Computed values

With DFT-r2SCAN, we obtain for the Sc-Co-Pt compound Sc<sub>5</sub>CoPt<sub>4</sub> (P4/mmm, No. 123) a Co spin moment magnitude (with SOC) of 1.50 Bohr magnetons. Calculations on UFr₃F₇ (Cm) with r2SCAN+U yield a U spin moment magnitude (with SOC) of 1.57 Bohr magnetons and a total m<sub>s</sub> (with SOC) of 1.90 μB per formula unit. Calculations on the hafnium nickel copper antimonide Hf<sub>4</sub>NiCuSb<sub>2</sub> (Pm, No. 6) with DFT-r2SCAN yield a Ni spin moment magnitude (with SOC) of 0.18 Bohr magnetons. Calculations on BaMn<sub>2</sub>CmO<sub>6</sub> (P4/mmm, No. 123) with r2SCAN+U yield a Mn spin moment magnitude (with SOC) of 3.09 Bohr magnetons, a Cm spin moment magnitude (with SOC) of 6.46 Bohr magnetons and a total m<sub>s</sub> (with SOC) of 0.16 μB per formula unit. Calculations on KAc2IrO6(O2) (P2/m) with DFT-r2SCAN yield an Ir spin moment magnitude (with SOC) of 0.66 Bohr magnetons. Calculations on the rubidium potassium tungsten fluoride Rb<sub>2</sub>KWF<sub>6</sub> (Fm-3m, No. 225) with r2SCAN+U yield a W spin moment magnitude (with SOC) of 1.47 Bohr magnetons and a total m<sub>s</sub> (with SOC) of 2.96 μB per formula unit. Calculations on Ca2AgPuO6 (C2/m) with DFT-r2SCAN yield a Pu spin moment magnitude (with SOC) of 1.09 Bohr magnetons. Calculations on the strontium plutonium oxide SrPuO<sub>4</sub> (C2/m, No. 12) with DFT-r2SCAN yield a Pu spin moment magnitude (with SOC) of 1.84 Bohr magnetons and a total m<sub>s</sub> (with SOC) of 1.93 μB per formula unit. Calculations on VFe6Sn (P4/mmm) with DFT-r2SCAN yield a V spin moment magnitude (with SOC) of 1.71 Bohr magnetons and a total m<sub>s</sub> (with SOC) of 12.88 μB per formula unit. With DFT-r2SCAN, we obtain for Na2AgUS4 (P2/m) a U spin moment magnitude (with SOC) of 1.07 Bohr magnetons. Calculations on the potassium thallium neptunium selenide K<sub>2</sub>TlNpSe<sub>4</sub> (P2/m, No. 10) with r2SCAN+rVV10 yield a Np spin moment magnitude (with SOC) of 3.25 Bohr magnetons. With r2SCAN+rVV10, we obtain for the cesium mercury plutonium selenide CsHgPuSe<sub>3</sub> (Cmcm, No. 63) a Pu spin moment magnitude (with SOC) of 4.69 Bohr magnetons and a total m<sub>s</sub> (with SOC) of 4.86 μB per formula unit.